Computed values

Y4BS3 [Cmmm, orthorhombic] / r2SCAN / incompressibility: 91 GPa
parkerite-type Bi2Rh3S2(001) slab / r2SCAN+rVV10 / specific surface energy: 0.40 J m⁻²
GaAl3N4 [Cm] / a fit to the RPA's screening (on r2SCAN's bands) / screening wavenumber: 1.40 Å⁻¹
ThCd3 [P63/mmc] / r2SCAN, intrinsic part, bands filled at 300 K / SHC for spin along the spin-current direction (r2SCAN): 253 ħ/e S/cm / r2SCAN SHC: -511 ħ/e S/cm
Tl2GeO3 [Cmc2_1, orthorhombic] / DD-r2SCANH with spin-orbit coupling / lowest direct band-to-band transition energy minus band gap in DD-r2SCANH: 0.25 eV
Y2AsBr2 [P-3m1, trigonal] / phonons alone in r2SCAN, at 300 K / r2SCAN electron mean free path at 300 K, including any spin-orbit correction: 9.0 nm / phonon contribution to the electrical resistivity at 300 K: 35.17 μΩ-cm
AgY [Pm-3m, cubic] / r2SCAN / electron–phonon coupling constant times mean square phonon energy (r2SCAN, including any spin–orbit correction): 46 meV² / ω_log: 9.2 meV
BaCaCd4 [P6/mmm] / anisotropic Eliashberg theory in r2SCAN / Tc within anisotropic Migdal-Eliashberg theory at the r2SCAN level: 1.5 K
Sc2WO6 [P42/mnm] / Boltzmann equation in r2SCAN / coherence fraction κC/(κP + κC) at 300 K from r2SCAN BTE calculations: 6.16 % / r2SCAN Boltzmann-transport lattice thermal conductivity anisotropy (highest/lowest direction) at 300 K: 1.09 / κ_lat along the lowest-conductivity axis (T = 300 K, r²SCAN): 9.60 W/(m K) / average relative linewidth ⟨Γ/ω⟩ at 300 K from the r2SCAN phonon Boltzmann equation: 2.29 % / lattice thermal conductivity (κxx + κyy + κzz)/3 at 300 K (r2SCAN, BTE): 10.15 W/(m K)
Ga4GeSb2Se [I-42m, tetragonal] / derived from AMSET without the carriers' screening of phonons (r2SCAN's bands fitted to HSE06's, with spin-orbit coupling), and from the phonons' Boltzmann equation (r2SCAN+rVV10) / peak p-type ZT at 300 K with the calculated lattice thermal conductivity: 0.055
BeHg2Te3 [Cc, monoclinic] / r2SCANh / theoretical minimum direct band gap: 1.20 eV / mass density: 7.27 g/cm³
Sc5SbSe4 [R-3m] / r2SCAN+rVV10 / mass density: 5.22 g/cm³ / decomposition energy (negative if stable): 37 meV per atom / E_coh per atom: 5.15 eV atom⁻¹ / electronic DOS g(EF): 0.53 per eV per atom
stannite InZn2CuS4 / Boltzmann equation in the hybrid HSE06 / ratio of coherences' conductivity κC to total lattice thermal conductivity at 300 K (Boltzmann equation, HSE06): 1.06 % / κL,max/κL,min at 300 K (HSE06, BTE): 1.01 / lowest principal lattice thermal conductivity (LTC) at 300 K from an HSE06 phonon BTE calculation: 13.41 W/(m K) / mean fractional phonon linewidth ⟨Γ/ω⟩ at T = 300 K from HSE06: 1.9 % / orientationally averaged κph at T = 300 K from the BTE with HSE06 force constants: 13.45 W/(m K)
Y4GeS3 [Pm-3m, cubic], spin-orbit: if heavy / r2SCAN / r2SCAN square-wire resistivity ρ (w = 8 nm, T = 300 K, any SOC correction included): 41.9 μΩ-cm
Sc3N2S [P-3m1] / r2SCAN / E_form: -2.13 eV atom⁻¹
CrCuO4 [Cmcm, orthorhombic] / HSE06, on the structure from r2SCAN+U, of the electrons alone, at long wavelengths / optical anisotropy Δn: 0.255 / refractive index (RI): 2.090